- Rh in R-3m, (0001) surface, 6.5 Å film: r²SCAN density of states within about 0.2 eV of the Fermi energy 1.559 states/eV per atom
- trigonal PtPdTe3S in P3m1, trigonal: rVV10 (remark: doubtful: the average over energy may be far from the value at the Fermi level itself, and can even change the other way) density of states within about 0.2 eV of the Fermi energy 0.514 states/eV per atom